First-principles data

Task: estimate the MACE-MPA-0 (machine-learned potential) result for Hf6Zn4InPb in I4/mmm.
Answer: heat of formation -0.1 eV/atom

Task: estimate the DFT (PBEsol) result for AuAsTe in Cm, No. 8.
Answer: heat of formation 0.0 eV/atom

Task: estimate the hybrid DFT (HSE06) result for Ge2STe in Pmc21.
Answer: calculated largest gap near EF 1.028 eV and calculated electronic gap between occupied and empty levels 1.028 eV

Q: What does DFT (PBEsol) give for TiHf₂NbO₈ in P1, No. 1?
A: The average DOS within approximately ±0.4 eV of the Fermi level is 0.455 states/eV per atom, the spin polarisation near the Fermi level is 41.25 % and the largest atomic spin magnetic moment is 0.352 Bohr magnetons.

Q: What does DFT (PBEsol) give for Pt₂AuTe₃ in P3̄m1, No. 164?
A: The lowest zone-center optical phonon frequency (negative if imaginary) is 55.65 cm-1.

Q: What does hybrid DFT (HSE06) give for an aluminum-on-indium substitution (AlIn) (site 1 of 3) in Ag₂In in P6̄m2, No. 187 (1 out of 16) (remark: doubtful: it includes the strain energy of another functional's geometry)?
A: The substitution energy is 0.0 eV.

Q: What does sX-LDA give for a (110) slab of Ba₂ZnSn in Fm3̄m, No. 225 (t_film = 5.8 Å) (remark: doubtful)?
A: The E_vac − EF is 2.7 eV.

Task: estimate the DFT (r2SCAN) result for a niobium-on-tungsten substitution (NbW) in ZrWCoSi₂ in I4̄m2, No. 119 (1 out of 5).
Answer: average DOS within approximately ±0.4 eV of the Fermi level 0.601 states/eV per atom, spin polarisation near the Fermi level -11.67 %, total spin moment per cell 10.99 Bohr magnetons and largest atomic spin magnetic moment 1.604 Bohr magnetons

Task: estimate the DFT-LDA result for NbAu₂Ag in P4/mmm, No. 123.
Answer: average DOS within approximately ±0.2 eV of the Fermi level 0.595 states/eV per atom and average Fermi velocity 5.725 10⁵ m/s

Q: What does DFT (r2SCAN) give for an ultrathin sheet of ZrSnPtS₆ in Cm, No. 8 (2-layer slab)?
A: The calculated electronic band gap is 1.5 eV.

Task: estimate the DFT (r2SCAN) result for SrSiV₂O₈ in P3̄, No. 147.
Answer: heat of formation -2.8 eV/atom

Q: What does DFT (PBEsol) give for a neutral selenium-on-carbon antisite (SeC) in La₄CSe₃ in P2/c, No. 13 (cell size N_atoms = 32)?
A: The average DOS within approximately ±0.4 eV of the Fermi level is 0.430 states/eV per atom.

Q: What does MACE-MPA-0 (machine-learned potential) give for Ti3Ir2NiGa3 in P-62m?
A: The volume is 15 Å^3/atom.

Q: What does hybrid DFT (HSE06) give for a lanthanum-on-yttrium substitution (LaY) in YRh₃Cu₂ in P6/mmm, No. 191 (1 out of 6)?
A: The average DOS within approximately ±0.4 eV of the Fermi level is 0.678 states/eV per atom.

Task: estimate the r2SCAN+D3(BJ)+SOC result for TiPt₆Sn in P4/mmm, No. 123.
Answer: average DOS within approximately ±0.4 eV of the Fermi level 0.399 states/eV per atom

Q: What does DFT (r2SCAN) give for a silicon-on-carbon substitution (SiC) (site 5 of 6) in HfTaNbC₃ in P3m1, No. 156 (1 out of 24) (remark: doubtful: the result may have an error that comes from the set-up or the analysis)?
A: The average bond length at the dopant site (6 nearest neighbors) is 2.417 Å.